{"formula": "Al2O3 on the As-terminated In0.5Ga0.5As(001) surface", "case": "Al atom (bonded to 1 F at 1.78 Å and 4 O at 1.79 to 2.04 Å; bonded to the added F; 2.8 Å into the amorphous Al2O3 from the interface) at a regular As-As bond with added F (charge -1; 0.2 Å into the In0.5Ga0.5As from the interface) in a stack", "xc": "HSE06 ΔSCF", "remark": "atoms' shifts narrowly missed their lab check; one small model of the interface; the alloy is an ordered stand-in; the passivant doesn't stay bonded at the defect; the frozen core made Al's shifts 12% off in test molecules", "Al 2p chemical shift relative to the same atom in the absence of the defect [eV]": -0.47}
{"formula": "cubic Y2O3", "case": "complex formed by an Al-for-Y substitution and a F-for-O substitution, charge +1, on the Y site with 6 O at 2.25 to 2.33 Å, atom: Al with 4 O at 1.82 to 1.88 Å, part of the defect", "xc": "PBEsol ΔSCF on r2SCAN geometries", "remark": "such values missed their lab check, which had only other elements", "Al 2p core-level binding energy shift relative to substitutional Al on the Y site in charge state 0 [eV]": 0.18}
{"formula": "a-Al2O3 between two TiN(001) contacts", "case": "Al atom (bonded to 5 O at 1.82 to 2.11 Å and 1 N at 2.00 Å; bonded to the added O; 2.0 Å into the amorphous Al2O3 from the electrode's outer plane) at interstitial O (1.9 Å into the amorphous Al2O3 from the electrode's outer plane) in a stack", "xc": "PBEsol ΔSCF on r2SCAN geometries", "remark": "atoms' shifts narrowly missed their lab check; one small model of the interface; the stack has a lower, rebuilt form; includes a wider rearrangement of the stack; the shift's zero is unsure by a few tenths of an eV; the frozen core made Al's shifts 12% off in test molecules", "Al 2p BE shift (reference: mean peak position in defect-free amorphous Al2O3, 3–5.5 Å from the metal) [eV]": -0.71, "initial-state contribution to the Al 2p core-level shift relative to the average line 3 to 5.5 Å from the metal in defect-free amorphous Al2O3 [eV]": -0.29, "core-hole screening contribution to the Al 2p binding energy shift, referenced to the average over sites 3–5.5 Å from the metal in defect-free a-Al2O3 [eV]": -0.42}
{"formula": "AlN", "case": "complex formed by a Be-for-Al substitution and a S-for-N substitution, charge 0, atom: Al with 3 N at 1.85 to 1.86 Å and 1 S at 2.24 Å, 2.2 Å from the defect", "xc": "HSE06 ΔSCF on r2SCAN geometries", "remark": "such values missed their lab check, which had only other elements", "change in aluminum 2p binding energy from its perfect-crystal value [eV]": 0.19}
{"formula": "Al2O3 on InGa3Zn2O8 (both amorphous)", "case": "Al atom (bonded to 4 O at 1.74 to 1.78 Å; 2.2 Å from the defect's centre; 0.1 Å into the amorphous InGa3Zn2O8 from the interface) at an O vacancy (charge 0; 0.2 Å into the amorphous InGa3Zn2O8 from the interface) in a stack", "xc": "r2SCAN ΔSCF on HSE06 geometries", "remark": "atoms' shifts narrowly missed their lab check; one small model of the interface; the frozen core made Al's shifts 12% off in test molecules; includes this model's interface dipole", "Al 2p core-electron binding energy shift (ΔCEBE), zeroed at the interior average of the amorphous Al2O3 film without the defect [eV]": -0.09}
{"formula": "Al2O3 on InGaZnO4 (both amorphous)", "case": "Al atom (bonded to 3 O at 1.73 to 1.74 Å and 1 Cl at 2.18 Å; bonded to the added Cl; 3.9 Å into the amorphous Al2O3 from the interface) at an O vacancy with added Cl (charge +1; 2.1 Å into the amorphous Al2O3 from the interface) in a stack", "xc": "r2SCAN ΔSCF on HSE06 geometries", "remark": "atoms' shifts narrowly missed their lab check; one small model of the interface; includes a wider rearrangement of the stack; the frozen core made Al's shifts 12% off in test molecules", "Al 2p core-electron binding energy shift (ΔCEBE), zeroed at the interior average of the amorphous Al2O3 film without the defect [eV]": 0.30}
{"formula": "Al2O3 on Si(001)", "case": "Al atom (bonded to 5 O at 1.82 to 1.92 Å; 1.9 Å from the defect's centre; 4.9 Å into the amorphous Al2O3 from the interface) at an O vacancy (charge +2; 4.3 Å into the amorphous Al2O3 from the interface) in a stack", "xc": "HSE06 ΔSCF", "remark": "atoms' shifts narrowly missed their lab check; one small model of the interface; includes a wider rearrangement of the stack; an unsure alignment; the frozen core made Al's shifts 12% off in test molecules", "Al 2p chemical shift relative to the same atom in the absence of the defect [eV]": 0.94}
{"formula": "amorphous Al2O3 layer on beta-Ga2O3(-201)", "case": "Al atom (bonded to 4 O at 1.73 to 1.81 Å; 2.1 Å from the defect's centre; 4.0 Å into the amorphous Al2O3 from the interface) at an O vacancy (charge +2; 4.4 Å into the amorphous Al2O3 from the interface) in a stack", "xc": "r2SCAN ΔSCF on HSE06 geometries", "remark": "atoms' shifts narrowly missed their lab check; one small model of the interface; the glass has partly ordered; the frozen core made Al's shifts 12% off in test molecules", "Al 2p core-electron binding energy shift (ΔCEBE), zeroed at the interior average of the amorphous Al2O3 film without the defect [eV]": 1.39}
{"formula": "pseudomorphic Al0.25Ga0.75N on GaN(0001)", "case": "Al atom (bonded to 3 N at 1.87 to 1.90 Å; 1.9 Å from the defect's centre; 6.2 Å into the Al0.25Ga0.75N from the interface at the N face (000-1) of GaN) at an N vacancy (charge 0; spin moment 1 μB; 6.1 Å into the Al0.25Ga0.75N from the interface at the Ga face (0001) of GaN) in a stack", "xc": "r2SCAN ΔSCF on HSE06 geometries", "remark": "atoms' shifts narrowly missed their lab check; one small model of the interface; the alloy is an ordered stand-in; the mean of any spin-split line; includes a move of the unpaired electrons, which photoemission may not show; the frozen core made Al's shifts 12% off in test molecules", "Al 2p XPS peak shift towards higher binding energy from the mean peak position inside defect-free Al0.25Ga0.75N [eV]": -0.03}
{"formula": "hexagonal La2O3", "sg": "P-3m1", "case": "Al on La's site next to interstitial H, charge +1, atom: Al with 4 O at 1.79 to 1.80 Å, part of the defect", "xc": "PBEsol ΔSCF on r2SCAN geometries", "remark": "such values missed their lab check, which had only other elements", "Al 2p core-level binding energy shift relative to substitutional Al on the La site in charge state 0 [eV]": 0.01}
{"formula": "rhombohedral LaAlO3", "sg": "R-3c", "case": "N on O's site next to a vacancy of La, charge +2, atom: Al with 5 O at 1.77 to 1.89 Å, 2.1 Å from the defect", "xc": "PBEsol ΔSCF on r2SCAN geometries", "remark": "such values missed their lab check, which had only other elements", "change in aluminum 2p binding energy from its perfect-crystal value [eV]": 0.31}
{"formula": "Al2O3 on InGaZn4O7 (both amorphous)", "case": "Al atom (bonded to 4 O at 1.68 to 1.77 Å; 3.4 Å from the defect's centre; 1.5 Å into the amorphous Al2O3 from the interface) at In on Al's site (charge 0; 0.9 Å into the amorphous Al2O3 from the interface) in a stack", "xc": "HSE06 ΔSCF", "remark": "atoms' shifts narrowly missed their lab check; one small model of the interface; the frozen core made Al's shifts 12% off in test molecules", "Al 2p chemical shift relative to the same atom in the absence of the defect [eV]": -0.28}
{"formula": "Al2O3 on Al0.25Ga0.75N(0001)", "case": "Al atom (bonded to 1 O at 1.81 Å and 3 N at 1.89 to 1.91 Å; bonded to the added O; 1.7 Å into the Al0.25Ga0.75N from the interface at the N face (000-1) of Al0.25Ga0.75N) at an N dangling bond (backed by two Ga and one Al) with O in place of the N (charge 0; 1.2 Å into the Al0.25Ga0.75N from the interface at the N face (000-1) of Al0.25Ga0.75N) in a stack", "xc": "HSE06 ΔSCF", "remark": "atoms' shifts narrowly missed their lab check; one small model of the interface; the glass has partly ordered; the frozen core made Al's shifts 12% off in test molecules", "Al 2p chemical shift relative to the same atom in the absence of the defect [eV]": 0.25}